Simulation summary

An O atom (neighbours Ga at 1.91 Å (which has 4 O), Ga at 1.97 Å (4 O), Ga at 2.09 Å (5 O), Zn at 2.25 Å (4 O); 2.0 Å from the defect) at an O vacancy (charge +2; the missing O was bonded to 2 Ga and 1 Zn; nearest metals Zn at 1.9 Å, Ga at 1.9 Å, Ga at 3.0 Å, Zn at 3.3 Å and Ga at 3.5 Å) in amorphous Ga-Zn mixed oxide with a molar Ga-to-Zn ratio of 2:1 (broadening width 1 eV, energies corrected to reproduce the experimental peak in ZnO) was studied in LAK with a full core hole on r²SCAN geometries (remark: such values missed their lab check; a learned potential made the glass), where its E_onset (O K-edge, σ = 0.25 Mb) equals 531.95 eV, its normalized first moment of the O K-edge XAS spectrum over 528–548 eV equals 538.47 eV, its O K-edge XANES peak energy (peak 1 of 2) equals 534.0 eV and its O K-edge absorption peak energy (2nd of 2 peaks) equals 537.5 eV.

An O atom (neighbours Zn at 1.91 Å (which has 4 O), Zn at 1.96 Å (5 O), Zn at 1.99 Å (5 O), Zn at 2.00 Å (5 O)) in amorphous Ga-Zn oxide (Ga:Zn = 1:2) (defect-free, quenched sample 3, 1 eV broadening, energy scale calibrated to ZnO's measured peak) was studied in r²SCAN with half a core hole (remark: such values missed their lab check; a learned potential made the glass), where its E_onset (O K-edge, σ = 0.25 Mb) equals 532.22 eV, its normalized first moment of the O K-edge XAS spectrum over 528–548 eV equals 539.26 eV, its O K-edge XANES peak energy (peak 1 of 3) equals 535.4 eV, its O K-edge absorption peak energy (2nd of 3 peaks) equals 542.4 eV and its O K-edge absorption peak energy (3rd of 3 peaks) equals 544.0 eV.

An O atom (neighbours In at 2.15 Å (which has 6 O), In at 2.17 Å (5 O), In at 2.28 Å (6 O), In at 2.37 Å (5 O); 2.5 Å from the defect) at an O vacancy (charge +2; the missing O was bonded to 3 In; nearest metals In at 2.3 Å, In at 2.7 Å, In at 2.8 Å, Zn at 2.9 Å and Zn at 3.0 Å) in amorphous In-Zn mixed oxide with a molar In-to-Zn ratio of 2:1 (broadening width 1 eV, energies corrected to reproduce the experimental peak in ZnO) was studied in r²SCAN with half a core hole (remark: such values missed their lab check; a learned potential made the glass; includes a lasting rearrangement of the glass), where its E_onset (O K-edge, σ = 0.25 Mb) equals 530.89 eV, its normalized first moment of the O K-edge XAS spectrum over 528–548 eV equals 538.20 eV, its O K-edge XANES peak energy (peak 1 of 3) equals 533.6 eV, its O K-edge absorption peak energy (2nd of 3 peaks) equals 537.2 eV and its O K-edge absorption peak energy (3rd of 3 peaks) equals 539.5 eV.

An O atom (neighbours Ga at 1.82 Å (which has 4 O), Zn at 2.00 Å (4 O), In at 2.16 Å (5 O), In at 2.40 Å (6 O)) in non-crystalline In–Ga–Zn oxide with [In]:[Ga]:[Zn] = 2:1:2 (defect-free, melt-quenched sample 7, broadened by 1 eV, energy scale aligned to the experimental peak of ZnO) was studied in r²SCAN with half a core hole (remark: such values missed their lab check; a learned potential made the glass), where its E_onset (O K-edge, σ = 0.25 Mb) equals 532.00 eV, its normalized first moment of the O K-edge XAS spectrum over 528–548 eV equals 538.88 eV, its O K-edge XANES peak energy (peak 1 of 2) equals 535.1 eV and its O K-edge absorption peak energy (2nd of 2 peaks) equals 538.5 eV.

The mean spectrum of 8 random O atoms in amorphous In-Ga mixed oxide with a molar In-to-Ga ratio of 1:1 (defect-free, melt-quenched sample 5, broadened by 1 eV, energy scale aligned to the experimental peak of ZnO) was studied in r²SCAN with a full core hole (remark: such values missed their lab check; a learned potential made the glass), where its E_onset (O K-edge, σ = 0.25 Mb) equals 531.85 eV, its normalized first moment of the O K-edge XAS spectrum over 528–548 eV equals 538.52 eV, its O K-edge XANES peak energy (peak 1 of 2) equals 533.7 eV and its O K-edge absorption peak energy (2nd of 2 peaks) equals 538.0 eV.

Within r²SCAN with a full core hole, an O atom (neighbours Ga at 1.82 Å (which has 5 O), In at 2.10 Å (5 O), In at 2.21 Å (5 O)) in amorphous In-Ga mixed oxide with a molar In-to-Ga ratio of 1:2 (defect-free, melt-quenched sample 8, broadened by 1 eV, energy scale aligned to the experimental peak of ZnO) (remark: such values missed their lab check; a learned potential made the glass) is found to have an E_onset (O K-edge, σ = 0.25 Mb) of 532.08 eV, a normalized first moment of the O K-edge XAS spectrum over 528–548 eV of 538.19 eV, an O K-edge XANES peak energy (peak 1 of 4) of 533.6 eV, an O K-edge absorption peak energy (2nd of 4 peaks) of 535.9 eV, an O K-edge absorption peak energy (3rd of 4 peaks) of 538.4 eV and an O K-edge XANES peak energy (peak 4 of 4) of 545.9 eV.

A random O atom in amorphous In-Zn mixed oxide with a molar In-to-Zn ratio of 1:1 (free of defects) was studied in LAK with a full core hole on r²SCAN geometries (remark: such values missed their lab check; a learned potential made the glass), where its mean O K-edge leading-edge position at 0.25 Mb for the 13 sites with 3 In and 1 Zn in the first coordination shell (1 eV broadening, calibrated to the experimental ZnO peak position) equals 531.52 eV, its arithmetic mean of the oxygen K-edge onsets of the 6 sites whose bonding environment is 4 In (defined at 0.25 Mb, 1 eV spectral broadening, energy axis calibrated with the measured ZnO peak) equals 531.31 eV, its mean O K-edge leading-edge position at 0.25 Mb for the 8 sites with 1 In and 3 Zn in the first coordination shell (1 eV broadening, calibrated to the experimental ZnO peak position) equals 531.96 eV, its normalized first moment of the O K-edge absorption spectrum over 528–548 eV (1 eV broadening, calibrated to the measured ZnO peak, 56-site average) equals 538.27 eV, its lowest O K-edge XAS centroid among 56 sites (528–548 eV window, 1 eV broadening, aligned to the experimental peak of ZnO) equals 537.48 eV and its max E_centroid across 56 sites for O K-edge XAS (528–548 eV, 1 eV broadening, calibrated on the measured ZnO peak) equals 538.66 eV.

An O atom (neighbours Ga at 1.81 Å (which has 4 O), Zn at 2.05 Å (5 O), In at 2.38 Å (6 O)) in amorphous In-Ga-Zn oxide (In:Ga:Zn = 3:2:1) (defect-free, quenched sample 2, 1 eV broadening, energy scale calibrated to ZnO's measured peak) was studied in LAK with a full core hole on r²SCAN geometries (remark: such values missed their lab check; a learned potential made the glass), where its E_onset (O K-edge, σ = 0.25 Mb) equals 531.46 eV, its normalized first moment of the O K-edge XAS spectrum over 528–548 eV equals 538.15 eV, its O K-edge XANES peak energy (peak 1 of 2) equals 534.5 eV and its O K-edge absorption peak energy (2nd of 2 peaks) equals 545.7 eV.

Within r²SCAN with half a core hole, an O atom (neighbours Zn at 1.91 Å (which has 4 O), Zn at 1.96 Å (4 O), Zn at 2.00 Å (4 O), In at 2.18 Å (5 O)) in amorphous In-Zn mixed oxide with a molar In-to-Zn ratio of 1:2 (defect-free, melt-quenched sample 1, broadened by 1 eV, energy scale aligned to the experimental peak of ZnO) (remark: such values missed their lab check; a learned potential made the glass) is found to have an E_onset (O K-edge, σ = 0.25 Mb) of 531.86 eV, a normalized first moment of the O K-edge XAS spectrum over 528–548 eV of 538.83 eV, an O K-edge XANES peak energy (peak 1 of 2) of 537.1 eV and an O K-edge absorption peak energy (2nd of 2 peaks) of 547.1 eV.

An O atom (neighbours Ga at 1.82 Å (which has 4 O), Ga at 1.84 Å (5 O), Ga at 2.34 Å (4 O); 2.8 Å from the defect) at an O vacancy (charge 0; the missing O was bonded to 3 Ga; nearest metals Ga at 1.7 Å, Ga at 1.7 Å, Ga at 2.1 Å, Ga at 3.1 Å and Ga at 3.2 Å) in amorphous form of Ga2O3 (broadening width 1 eV, energies corrected to reproduce the experimental peak in ZnO) was studied in r²SCAN with a full core hole (remark: such values missed their lab check; a learned potential made the glass), where its E_onset (O K-edge, σ = 0.25 Mb) equals 532.05 eV, its normalized first moment of the O K-edge XAS spectrum over 528–548 eV equals 538.27 eV, its O K-edge XANES peak energy (peak 1 of 3) equals 534.0 eV, its O K-edge absorption peak energy (2nd of 3 peaks) equals 537.3 eV and its O K-edge absorption peak energy (3rd of 3 peaks) equals 540.0 eV.

The mean spectrum of 8 random O atoms in a-InGaZnO4 at a low density of 4.75 g/cm³ (defect-free, melt-quenched sample 8, broadened by 1 eV, energy scale aligned to the experimental peak of ZnO) was studied in LAK with a full core hole on r²SCAN geometries (remark: such values missed their lab check; a learned potential made the glass), where its E_onset (O K-edge, σ = 0.25 Mb) equals 531.53 eV, its normalized first moment of the O K-edge XAS spectrum over 528–548 eV equals 538.43 eV, its O K-edge XANES peak energy (peak 1 of 2) equals 533.5 eV and its O K-edge absorption peak energy (2nd of 2 peaks) equals 537.0 eV.

An O atom (neighbours Ga at 1.88 Å (which has 5 O), Ga at 1.88 Å (4 O), Ga at 1.97 Å (5 O)) in amorphous Ga-Zn oxide (Ga:Zn = 5:1) (defect-free, quenched sample 1, 1 eV broadening, energy scale calibrated to ZnO's measured peak) was studied in r²SCAN with half a core hole (remark: such values missed their lab check; a learned potential made the glass), where its E_onset (O K-edge, σ = 0.25 Mb) equals 533.04 eV, its normalized first moment of the O K-edge XAS spectrum over 528–548 eV equals 539.15 eV, its O K-edge XANES peak energy (peak 1 of 3) equals 535.1 eV, its O K-edge absorption peak energy (2nd of 3 peaks) equals 536.7 eV and its O K-edge absorption peak energy (3rd of 3 peaks) equals 542.1 eV.